Computed values

compound, symmetry, case, functional, workfunction [eV]
PdPtSi2, "P2_1/m, No. 11", "(010)-oriented surface, thickness t = 7.1 Å", GGA-PBEsol, 4.88
Ni2Cr, "I4/mmm, No. 139", "(001)-oriented surface, thickness t = 5.3 Å", BLYP, 4.11
Cs2TaF2Br4, C2/m, "(110) surface, 6.1 Å film", GGA-PBEsol, 3.31
ordered Ta0.1Nb0.9, "P4/mmm, No. 123", "(101)-oriented surface, thickness t = 12.8 Å", AM05, 3.17
IrRu2Sc3, "P-3m1, No. 164", "(10-10)-oriented surface, thickness t = 11.7 Å", MS-PBEl, 3.62
CuPtSrAs2, "P4/nmm, No. 129", "(100)-oriented surface, thickness t = 8.7 Å", r²SCAN+SOC, 3.93
Ir2AuZn3, P4/mmm, "(110) surface, 6.5 Å film", GGA-PBEsol, 5.05
La5Mg4Ca, "P4/mmm, No. 123", "(110)-oriented surface, thickness t = 11.1 Å", GGA-PBEsol, 3.13